| Compound | Space group | Theory | Lowest zone-center optical phonon frequency (negative if imaginary) [cm^-1] |
|---|---|---|---|
| Cl6Cu2InTl | R-3, no. 148 | HSE06 hybrid DFT | 33.14 |
| AuBa2P | Fm-3m, no. 225 | PET-MAD-S 1.6 (machine-learned potential) | 66.14 |